Simulation summary

r²SCAN run on PdPtCu (space group I4mm) finished: interband ε2 (0.5 eV) = 93, interband ε2 (0.75 eV) = 60, interband ε2 (1 eV) = 46, interband ε2 (1.25 eV) = 33, interband ε2 (1.5 eV) = 24, interband ε2 (2 eV) = 18
r²SCAN run on Cu2Pd7Sr3 (space group R-3m, rhombohedral) finished: interband ε2 (0.5 eV) = 28, interband ε2 (0.75 eV) = 19, interband ε2 (1 eV) = 25, interband ε2 (1.25 eV) = 40, interband ε2 (1.5 eV) = 30, interband ε2 (2 eV) = 22
r2SCAN+rVV10 run on Sn2AuTe (space group R3m, rhombohedral) finished: interband ε2 (0.5 eV) = 82, interband ε2 (0.75 eV) = 86, interband ε2 (1 eV) = 65, interband ε2 (1.25 eV) = 38, interband ε2 (1.5 eV) = 37, interband ε2 (2 eV) = 25
r²SCAN run on Ga2Au3Ca2 (space group Cmcm, orthorhombic) finished: interband ε2 (3 eV) = 9.9, interband ε2 (5 eV) = 4.9
r²SCAN run on AlZn2Ir2NiZr3 (space group Amm2, orthorhombic) finished: interband ε2 (0.5 eV) = 117, interband ε2 (0.75 eV) = 47, interband ε2 (1 eV) = 35, interband ε2 (1.25 eV) = 22, interband ε2 (1.5 eV) = 23, interband ε2 (2 eV) = 25
r²SCAN run on La2Ni4PdGe3 (space group P-4m2) finished: interband ε2 (0.5 eV) = 70, interband ε2 (0.75 eV) = 35, interband ε2 (1 eV) = 21, interband ε2 (1.25 eV) = 20, interband ε2 (1.5 eV) = 19, interband ε2 (2 eV) = 16
r²SCAN run on Sn2Au2Sr (space group I4/mmm, tetragonal) finished: interband ε2 (3 eV) = 14, interband ε2 (5 eV) = 5.5
r²SCAN run on La2In3Sn (space group Pmm2) finished: interband ε2 (0.5 eV) = 12, interband ε2 (0.75 eV) = 13, interband ε2 (1 eV) = 25, interband ε2 (1.25 eV) = 36, interband ε2 (1.5 eV) = 33, interband ε2 (2 eV) = 14
r²SCAN run on Pt3RuY2Ge4 (space group P-4m2, tetragonal) finished: interband ε2 (3 eV) = 12, interband ε2 (5 eV) = 8.1
r²SCAN run on AuRhGe2 (space group R-3m, rhombohedral) finished: interband ε2 (0.5 eV) = 44, interband ε2 (0.75 eV) = 29, interband ε2 (1 eV) = 21, interband ε2 (1.25 eV) = 19, interband ε2 (1.5 eV) = 18, interband ε2 (2 eV) = 19
r²SCAN run on PtPdYCa (space group Amm2, orthorhombic) finished: interband ε2 (3 eV) = 12, interband ε2 (5 eV) = 5.6
r²SCAN run on MoTiZr (space group Imma, orthorhombic) finished: interband ε2 (0.5 eV) = 110, interband ε2 (0.75 eV) = 64, interband ε2 (1 eV) = 39, interband ε2 (1.25 eV) = 41, interband ε2 (1.5 eV) = 31, interband ε2 (2 eV) = 33
r²SCAN run on Al4ZnPd3Ca2 (space group P-4m2, tetragonal) finished: interband ε2 (3 eV) = 4.1, interband ε2 (5 eV) = 5.7
r²SCAN run on SnLa5 (space group C2/m, monoclinic) finished: interband ε2 (3 eV) = 11, interband ε2 (5 eV) = 5.1
r²SCAN run on BaNi2Sb2 (space group P21/m) finished: interband ε2 (0.5 eV) = 49, interband ε2 (0.75 eV) = 36, interband ε2 (1 eV) = 22, interband ε2 (1.25 eV) = 14, interband ε2 (1.5 eV) = 13, interband ε2 (2 eV) = 7.6
r²SCAN run on GaRu5Zr2B2 (space group P4/mbm, tetragonal) finished: interband ε2 (3 eV) = 20, interband ε2 (5 eV) = 13